Simulation summary

According to r2SCAN on r2SCAN+rVV10 geometries, a Si atom (in H9NSi3; bonded to 2 H and N, and to N of the surface) of reacted trisilylamine (rearranged) on clean TiN(100) slab (surface coverage 0.86 nm⁻²) (remark: other products may be lower) has a Si Bader charge (ground state) of 2.83 e, a final-state partial charge on Si from Bader analysis, including the charge of the core hole of 2.23 e and an increase in the adsorbate's Bader electron population with the core hole (an overestimate of the charge transfer) of 0.77.
At the r2SCAN on r2SCAN+rVV10 geometries level, a surface Si atom (bonded to 2 Si and Ge, and to O of the adsorbate; 1.4 Å below the adsorbate-free surface's top heavy atom) beside reacted O2 (inserted into a surface Si-Si bond) on Si₀.₅Ge₀.₅(100)-(2×1) with the dangling bond of every dimer atom saturated by one H (surface coverage 0.82 nm⁻²) (remark: one random arrangement of the alloy; other products may be lower) shows a Si Bader charge (ground state) of 0.86 e and a final-state partial charge on Si from Bader analysis, including the charge of the core hole of -0.09 e.
At the r2SCAN level, Ti on Si's site next to a vacancy of N in β-Si3N4 (P63/m) (charge -1, on the N site with 3 Si at 1.73 Å) (remark: the vacancy's electrons may be shared out unevenly) shows an avg. Bader charge (2 Si sites, 2.1 Å from defect center) of 1.98 e, an avg. Bader charge (3 N sites, 2.4 Å from defect center) of -2.13 e, a net Bader charge of one nitrogen atom located 2.8 Å from the centre of the defect of -2.31 e, an avg. Bader charge (2 N sites, 2.9 Å from defect center) of -2.30 e, an avg. Bader charge (2 Si sites, 3.1 Å from defect center) of 3.08 e and an avg. Bader charge (2 N sites, 3.1 Å from defect center) of -2.31 e.
According to r2SCAN on r2SCAN+rVV10 geometries, a surface Si atom (bonded to 3 O, and to S of the adsorbate; 1.8 Å below the adsorbate-free surface's top heavy atom) beside the adsorbed product of the step OH* + EtSH → SEt* + H2O on α-cristobalite SiO₂(101) surface with 4.9 single silanol groups per nm² (surface coverage 0.61 nm⁻²) (remark: the product may have lower forms) has a Si Bader charge (ground state) of 3.11 e and a final-state partial charge on Si from Bader analysis, including the charge of the core hole of 2.90 e.
At the r2SCAN on r2SCAN+rVV10 geometries level, a Si atom (bonded to C and 3 Cl, and to Si of the surface) of intact adsorbed SiMeCl3 on pristine (010) facet of Pnma NiSi (smallest lattice constant b) (surface coverage 0.89 nm⁻²) (remark: the thin slab distorts; the surface is metastable, as it has a lower form; at best metastable, as a reacted form is lower) shows a Si Bader charge (ground state) of 1.69 e, a final-state partial charge on Si from Bader analysis, including the charge of the core hole of 0.87 e and an increase in the adsorbate's Bader electron population with the core hole (an overestimate of the charge transfer) of 0.94.
According to r2SCAN, the vacancy-B pair (Va(O)–B(Si)) in sinoite (disilicon dinitride oxide) (q = -1) (remark: the vacancy's electrons may be shared out unevenly) has a net Bader charge of one silicon atom located 3.4 Å from the centre of the defect of 3.12 e, an avg. Bader charge (3 N sites, 3.4 Å from defect center) of -2.30 e, a net Bader charge of one nitrogen atom located 3.8 Å from the centre of the defect of -2.30 e, a net Bader charge of one silicon atom located 3.9 Å from the centre of the defect of 3.12 e, a net Bader charge of one silicon atom located 4.0 Å from the centre of the defect of 3.12 e and a net Bader charge of one silicon atom located 4.7 Å from the centre of the defect of 3.12 e.
According to r2SCAN on r2SCAN+rVV10 geometries, a Si atom (bonded to N of the surface) of reacted SiCl4 (split into Si (on N) and 4 × Cl (on Ta)) on adsorbate-free cubic-phase TaN(100) with structural distortion (surface coverage 0.65 nm⁻²) (remark: the thin slab distorts; the surface is metastable, as it has a lower form; other products may be lower) has a Si Bader charge (ground state) of 1.42 e, a final-state partial charge on Si from Bader analysis, including the charge of the core hole of 1.21 e and an increase in the adsorbate's Bader electron population with the core hole (an overestimate of the charge transfer) of 0.84.
At the r2SCAN on r2SCAN+rVV10 geometries level, a Si atom (bonded to 2 H and 2 N, and to Co of the surface) of intact adsorbed SiH2(NEt2)2 on adsorbate-free CoSi₂(111) cut to expose an intact Si-Co-Si sandwich layer (surface coverage 0.91 nm⁻²) (remark: partly dissociated, with a bond stretched by over 18%; at best metastable, as a reacted form is lower) shows a Si Bader charge (ground state) of 2.07 e, a final-state partial charge on Si from Bader analysis, including the charge of the core hole of 1.27 e and an increase in the adsorbate's Bader electron population with the core hole (an overestimate of the charge transfer) of 0.91.
At the r2SCAN level, an extra Si atom in amorphous W2N (relaxed from the largest voids, mean over sites) (remark: a learned potential made the glass) shows an atoms-in-molecules (AIM) charge on Si at the saddle of the easiest diffusion jump of 1.13 e, an atomic volume of Si from Bader analysis, saddle point of the easiest hop of 10.5 Å^3, a magnetic moment of Si at the saddle point of the lowest-barrier hop of 0.0 μB and a first-neighbor distance of Si at the saddle of the hop with the lowest activation energy of 1.88 Å.
According to r2SCAN on r2SCAN+rVV10 geometries, a Si atom (in Cl5Si2; bonded to 3 Cl and Si) of reacted Si2Cl6 (split into Cl5Si2 (on Ni) and Cl (on Al and Ni)) on clean NiAl(110) slab (surface coverage 1.08 nm⁻²) (remark: other products may be lower) has a Si Bader charge (ground state) of 2.05 e, a final-state partial charge on Si from Bader analysis, including the charge of the core hole of 1.30 e and an increase in the adsorbate's Bader electron population with the core hole (an overestimate of the charge transfer) of 0.73.
According to r2SCAN, the Si-Al pair (Si(Ga)–Al(Ga)) in IGZO (P2/m) (Ga and Zn ordered in rows, charge +1, atom: Si with 4 O at 1.63 to 1.67 Å, part of the defect) has a net Bader charge on Si in the ground state of 3.20 e.
At the r2SCAN level, In on Si's site in 4H-SiC (P63mc) (4H polytype, charge -1, on the Si site with 4 C at 1.89 to 1.90 Å, atom: Si with 4 C at 1.83 to 1.91 Å, 3.1 Å from the defect) shows a net Bader charge on Si in the ground state of 2.74 e and a change in Si Bader charge relative to the perfect crystal of 0.01 e.
At the r2SCAN on r2SCAN+rVV10 geometries level, a Si atom (bonded to 3 Cl and Si; one of 2 alike) of intact adsorbed Si2Cl6 on Ir(111), with a quarter layer of O in fcc hollows (2×2) (coverage 0.98 per nm²) (remark: at best metastable, as a reacted form is lower) shows a Si Bader charge (ground state) of 2.25 e, a final-state partial charge on Si from Bader analysis, including the charge of the core hole of 1.32 e, an increase in the adsorbate's Bader electron population with the core hole (an overestimate of the charge transfer) of 0.52 and a range of initial-state Si 2p3/2 core-level shifts among like atoms (max − min) of 0.13 eV.
According to r2SCAN on r2SCAN+rVV10 geometries, a surface Si atom (bonded to Si and 4 Ti, and to Ta of the adsorbate; 0.1 Å below the adsorbate-free surface's top heavy atom; one of 2 alike) beside reacted TaCl5 (split into Cl4Ta (on Si and Ti) and Cl (on Ti)) on clean C54 TiSi₂(001) surface (surface coverage 0.64 nm⁻²) (remark: the thin slab distorts; the surface is metastable, as it has a lower form; other products may be lower) has a Si Bader charge (ground state) of -0.47 e and a final-state partial charge on Si from Bader analysis, including the charge of the core hole of -1.10 e.
According to r2SCAN, N on O's site next to Si on Zr's site in monoclinic ZrO2 (P21/c) (charge +3, on the O site with 3 Zr at 2.05 to 2.16 Å, atom: Si with 4 O at 1.71 to 1.80 Å and 1 N at 1.82 Å, part of the defect) has a net Bader charge on Si in the ground state of 3.15 e.
At the r2SCAN on r2SCAN+rVV10 geometries level, a Si atom (bonded to 3 Cl and Si; one of 2 alike) of intact adsorbed Si2Cl6 on clean RuAl(110) slab (surface coverage 1.00 nm⁻²) (remark: at best metastable, as a reacted form is lower) shows a Si Bader charge (ground state) of 2.11 e, a final-state partial charge on Si from Bader analysis, including the charge of the core hole of 1.05 e and an increase in the adsorbate's Bader electron population with the core hole (an overestimate of the charge transfer) of 0.95.
At the r2SCAN on r2SCAN+rVV10 geometries level, a Si atom (in CH3Cl2Si; bonded to C and 2 Cl, and to Si of the surface) of reacted SiMeCl3 (split into CH3Cl2Si (on Si) and Cl (on Si)) on clean Si(100)-p(2×2) surface with asymmetric dimers (surface coverage 0.85 nm⁻²) (remark: other products may be lower) shows a Si Bader charge (ground state) of 1.95 e, a final-state partial charge on Si from Bader analysis, including the charge of the core hole of 1.14 e and an increase in the adsorbate's Bader electron population with the core hole (an overestimate of the charge transfer) of 0.66.
According to r2SCAN on r2SCAN+rVV10 geometries, a Si atom (bonded to 3 O and C) of gaseous trimethoxy(methyl)silane (SiMe(OMe)3) (isolated-molecule calculation) has a Si Bader charge (ground state) of 3.10 e and a final-state partial charge on Si from Bader analysis, including the charge of the core hole of 3.01 e.
According to r2SCAN, a Si atom (bonded to 2 O at 1.62 to 1.76 Å and 2 W at 2.36 to 2.85 Å; 1.9 Å into the amorphous SiO2 from the electrode's outer plane) in a stack of W(110)/a-SiO₂/W(110) MIM structure with 1.8 added oxygen atoms per nm² (remark: one small model of the interface; the stack has a lower, rebuilt form) has a Si Bader charge (ground state) of 1.35 e and an increase in electron population on the core-hole atom from states within about 1 eV of the Fermi energy of 0.02.
At the r2SCAN level, the Si interstitial (Siᵢ) in TiAlN₂ (I4₁/amd) (alloy with an ordered atomic arrangement) shows a partial charge on silicon from Bader analysis of 1.57 e, a magnetic moment on the Si atom of 0.0 μB, a trace of the relaxation volume tensor of 21.5 Å^3, a nearest Si–N separation of 1.74 Å and a nearest Si–Al separation of 2.06 Å.